r²SCAN+rVV10 predicts that the point defect Au$_\text{Hf}$ in CdI2-type HfS$_2$ has a shortest Au–S separation, defect charge +1 of 2.46 Å, a Δr(Au) from the lattice site, q = +1 of 0.02 Å, a shortest Au–S separation, defect charge 0 of 2.44 Å, a Δr(Au) from the lattice site, q = 0 of 0.00 Å, a shortest Au–S separation, defect charge -1 of 2.41 Å and a Δr(Au) from the lattice site, q = -1 of 0.00 Å.